First-principles data

strontium thioindate (#70), cadmium atom occupying an indium lattice site
functional: the study of a defect (r2SCAN+rVV10, against HSE06's band edges, with one trapped carrier's self-interaction removed)
defect formation energy for a midgap Fermi level, minimized over the allowed atomic chemical potentials: 0.47 eV

Sc3Ga4TiO12 (#2)
functional: r²SCAN
maximum local magnetic moment: 0.67 μ_B
saturation magnetic polarisation J_s: 0.00 T
energy of the lowest non-ferromagnetic order relative to the ferromagnetic state: -5 meV per magnetic atom

inverse spinel magnesium gallium oxide (#74), (110)-oriented surface
functional: r²SCAN
γ_surf: 1.60 J m⁻²

Hg3Bi4 (R-3m)
functional: r2SCAN+D4
density: 10.71 g/cm^3
DOS at the Fermi level: 0.245 per eV per atom

Tl2HgCdInTa3O14 (#2)
functional: DD-RSH-CAM with spin-orbit coupling
theoretical E_gap: 2.66 eV

BC18O2F15 (#2), (100)-oriented surface
functional: r2SCAN+rVV10
γ_surf: 0.10 J m⁻²

Ti8IrPt7Ge8 (#6)
functional: r²SCAN
cell volume per atom: 15.5 Å^3/atom

aluminium monotelluride (#10)
functional: HSE
theoretical E_g (direct): 2.23 eV

NaSi2N3 (Imm2)
functional: r2SCAN+rVV10
incompressibility: 189 GPa

(C3AsN3F8)3(C3AsN3IF7) (P1)
functional: HSE06+D3
theoretical E_gap: 4.31 eV

Sr5GeTe3 (#63)
functional: r2SCAN+rVV10
shear modulus of elasticity: 17 GPa
tensile modulus: 43 GPa

RbYS2 (R-3m), (10-11) surface
functional: r2SCAN+rVV10
γ_surf: 0.69 J m⁻²

Cu3Cd2Ga (R-3m)
functional: r²SCAN
density: 9.06 g/cm^3
energy above the convex hull of competing phases: -13 meV/atom
energy of cohesion: 2.86 eV atom⁻¹
DOS at the Fermi level: 0.23 per eV per atom

Ba2IrNbO6 (#225)
functional: HSE
E_f: -2.46 eV atom⁻¹

SiPCl (R3m)
functional: HSE
theoretical E_g (direct): 3.30 eV

SrPd7ClF15 (R3)
functional: r²SCAN
E_f: -1.68 eV atom⁻¹

B4AsP3 (P3m1)
functional: r2SCAN+rVV10
net magnetic moment μ: 0.00 Bohr magnetons per atom

WMn2Be (Fm-3m)
functional: GGA-PBEsol
incompressibility: 251 GPa

KZr2In3 (#139)
functional: r2SCAN+rVV10
E_f: -0.24 eV atom⁻¹

Tl22Cu8ScMoBr48 (#2)
functional: r2SCAN+U+rVV10
remark: the magnetic order is undecided
net magnetic moment μ: 0.04 Bohr magnetons per atom

ScAl7O12 (R3c)
functional: HSE
theoretical E_gap: 7.48 eV

Nb2Te3SeI4 (P1)
functional: r2SCAN+rVV10
net magnetic moment μ: 0.00 Bohr magnetons per atom

In6Al6SbAs11 (#17)
functional: r2SCAN+rVV10
cell volume per atom: 25.8 Å^3/atom

Bi2Sb2F15 (#1)
functional: HSEsol
theoretical E_gap: 5.22 eV